| Formula | Symmetry | Theory | Remark | Top optical phonon [cm-1] |
|---|---|---|---|---|
| HoPS4 | I41/acd | DFT-r2SCAN | without LO-TO splitting | 604 |